Compound; Symmetry; Case; Method; Remark; Result
alpha-Cu3V2O8; P-1, no. 2; neutral vanadium vacancy (Vac_{V}); r2SCAN+U; -; net moment change per monovacancy (ΔM_vac) 1 μB
CdS2O7; P21/c, no. 14; -; DFT-HSE06; -; calculated bandgap 6.32 eV
ZnAlSbTe; R3m, no. 160; -; r2SCANh; -; formation energy from the elements -0.46 eV per atom
Sc3Hf5N8; R-3m; -; DFT-r2SCAN; -; formation energy from the elements -2.06 eV per atom
Ag3AuTe2; I4132, no. 214; (111) facet; r2SCAN+rVV10; -; specific surface energy 0.55 J m⁻²
cubic BaZrO3; Pm-3m, no. 221; (411) facet; DFT-r2SCAN; -; ionisation energy 5.49 eV
LiPr2(CN2)2F3; C2/c, no. 15; -; r2SCAN+rVV10; -; "density 4.84 g cm⁻³; energy above the lowest-energy combination of other phases -1 meV/atom"
Be15InSn16P32; P-4, no. 81; (211) facet; DFT-r2SCAN; -; specific surface energy 0.95 J m⁻²
TiNbB4; P6/mmm; -; DFT-r2SCAN; -; formation energy from the elements -0.95 eV per atom
Ca2Si5N8; Cc, no. 9; (11-2) facet; DFT-r2SCAN; may be polar; specific surface energy 2.13 J m⁻²
shandite-type Rh3Tl2S2; -; (0001) facet; BEEF-vdW, on RPBE's structures; -; "ΔE_ads of H* (DFT, BEEF-vdW) -0.30 eV; ΔE_ads of S* (DFT, BEEF-vdW) -1.47 eV; difference in adsorption energies ΔE_ads(H) − ΔE_ads(S) at the BEEF-vdW level 1.18 eV"
Sb8Se9S3; P-1; Pt on Sb's site; the study of a defect (r2SCAN+rVV10, along one configuration coordinate); -; "FWHM of the defect emission band at 300 K 0.32 eV; defect Huang-Rhys factor S 27.9"